Simulation summary

Calculations on Ga2 O5 Ru1 (C2/c) with DFT (r2SCAN) yield an enthalpy of formation of -1.7 eV per atom. With hybrid DFT (HSE06), we obtain for chalcopyrite LiInTe2 (I-42d) a computed minimum direct band gap of 2.32 eV. In the lab, it shows a band gap of 1.5 eV (tetragonal, direct).